First-principles data

Within DFT-PBEsol, NaPbIrH6 (F-43m) is found to have a static dielectric constant κ of 23.3.
Within DFT-PBEsol, Ba3SrHf2Se8 (C2) is found to have a θD from the mean sound velocity of 149.8 K.
Y2PTe (R-3m) was studied in DFT-PBEsol, where its lowest Γ-point phonon frequency excluding acoustic modes (imaginary reported as negative) equals 129.5 1/cm, its phonon-limited basal-plane resistivity at 300 K equals 17.17 μΩ cm, its phonon-induced electrical resistivity in the c direction at 300 K equals 44.38 μΩ cm, its electron-phonon interaction constant lambda equals 0.271 and its mean free path of electrons at 300 K equals 9.505 nm.
Within SOGGA, AlSc2Zr (P4/mmm) is found to have an electronic density of states near the Fermi level (within about 0.2 eV) of 0.910 states/eV per atom and a mean Fermi velocity ⟨vF⟩ of 2.875 10⁵ m/s.
ZrAu4Zn3 (P4/mmm) was studied in N12, where its volume equals 16.7 Å³/atom.
Within DFT-HSE06, beta-silicon carbide (+1.5% biaxial strain in the (110) plane) is found to have a calculated minimum direct band gap of 5.490 eV. In experiments on unstrained SiC (cubic, F-43m), the smallest direct gap is 6.0 eV (300 K).
Within DFT-HSE06, CsRb5Au2Br4 (C2/m) (-1% biaxial strain in the (001) plane) is found to have a calculated minimum direct band gap of 3.764 eV.
Within r2SCAN+SOC, Heusler FeCo2Ge (Fm-3m) is found to have an electronic density of states near the Fermi level (within about 0.2 eV) of 0.155 states/eV per atom, a highest spin moment of any atom of 3.109 μB and a maximum absolute local orbital moment of 0.041 μB.
LaYGa2Ge2 (P-3m1) was studied in MS2 (remark: doubtful: the cell's symmetry or starting geometry may have kept it from a lower structure), where its electronic density of states near the Fermi level (within about 0.2 eV) equals 0.291 states/eV per atom.
Within DFT-r2SCAN, Co3Al (Fm-3m) is found to have a total magnetic moment per atom of 1.23 μ_B/atom.
Within DD-PBE0, KNaSnF6 (P312) is found to have a calculated minimum direct band gap of 12.46 eV.
VRuPtPd (Pmmm) was studied in DFT-r2SCAN (remark: without LO-TO splitting), where its highest optical phonon frequency at Γ equals 227 1/cm.